r²SCAN + T-matrix and Boltzmann transport run on corundum-type gallium oxide, point defect Ge_Ga, defect charge +1, concentration 1e20 cm⁻³, carrier-phonon scattering not included (remark: this method missed its lab check on dopants that give free carriers; the defect's scattering is probably a little low) finished: average inverse relaxation time for phonon-defect scattering at 1.5 THz = 0.066 ns⁻¹, average inverse relaxation time for phonon-defect scattering at 2 THz = 0.31 ns⁻¹, average inverse relaxation time for phonon-defect scattering at 3 THz = 3.6 ns⁻¹, average inverse relaxation time for phonon-defect scattering at 4 THz = 22 ns⁻¹, average inverse relaxation time for phonon-defect scattering at 6 THz = 13 ns⁻¹, average inverse relaxation time for phonon-defect scattering at 8 THz = 35 ns⁻¹